Formula & Symmetry & Functional & Remark & Result \\
\hline
Al$_2$Cu$_4$TiSc & I4$_1$/amd, tetragonal & r2SCAN & metallic, and in good metals electrons carry most of the heat & bulk over shear modulus 2.05; longitudinal sound speed 6.07 km/s; transverse sound speed 3.30 km/s; mean sound speed 3.68 km/s; Debye temperature 456 K; minimum lattice thermal conductivity 1.2 W/(m K) \\
Ti2AlGe3 & Amm2 & r2SCAN & - & electrons per atom (filled shells, Ge 4p) 2.9; band centre from the Fermi level (filled shells, Ge 4p) -3.68 eV \\